Q: What does WC give for AlO8Ta2Ti (P2, #3)?
A: The total magnetic moment per atom is 0.1 μB per atom.

Task: estimate the HSE06 hybrid DFT result for Ag3As2Ce (P-3m1, #164).
Answer: total magnetic moment per atom 0.2 μB per atom